{"formula": "electron-impact fragmentation of XeF4 gas into the cation XeF3⁺ and the atomic anion F⁻", "xc": "B2GP-PLYP-D3(BJ)//ωB97X-D3(BJ)", "remark": "not checked against measurements", "thermochemical threshold at 0 K [eV]": 9.73}
{"formula": "gas-phase dissociative ionization e⁻ + Rh(NMe2)2 → Rh(NMe2) + NMe2⁺ + 2 e⁻", "xc": "r2SCAN-D4//ωB97X-D3(BJ)", "remark": "not checked against measurements; a ground state's spin is unsure; the ion is taken intact, though it has a lower isomer", "thermochemical threshold at 0 K [eV]": 11.35}
{"formula": "gas-phase dissociative electron attachment e⁻ + AlCl2(hfac) → AlCl2 + hfac⁻", "case": "hfac: hexafluoroacetylacetonato", "xc": "PBE0-D3(BJ)//ωB97X-D3(BJ)", "remark": "not checked against measurements", "thermochemical threshold at 0 K [eV]": 1.77}
{"formula": "the gas-phase ion-pair formation e⁻ + Zr(NH2)4 → Zr(NH2)3⁺ + NH2⁻ + e⁻", "xc": "CCSD(T)//ωB97X-D3(BJ)", "remark": "not checked against measurements", "thermochemical threshold at 0 K [eV]": 9.35}
{"formula": "SiBr2I⁻ formation by electron attachment to gas-phase SiBr3I with loss of a neutral bromine atom", "xc": "B2GP-PLYP-D3(BJ)//ωB97X-D3(BJ)", "remark": "not checked against measurements", "thermochemical threshold at 0 K [eV]": 0.56}
{"formula": "gas-phase dissociative electron attachment e⁻ + SiHEt → SiEt + H⁻", "xc": "CCSD(T)//ωB97X-D3(BJ)", "remark": "not checked against measurements", "thermochemical threshold at 0 K [eV]": 2.47}
{"formula": "gas-phase dissociative ionization e⁻ + PCl2(SMe) → PCl2⁺ + SMe + 2 e⁻", "xc": "PBE0-D3(BJ)//ωB97X-D3(BJ)", "remark": "not checked against measurements", "thermochemical threshold at 0 K [eV]": 11.31}
{"formula": "dissociative electron ionisation of isolated NbF4(NCO) (products: NbF4, NCO⁺, 2 e⁻)", "xc": "PBE0-D3(BJ)//ωB97X-D3(BJ)", "remark": "not checked against measurements", "thermochemical threshold at 0 K [eV]": 15.55}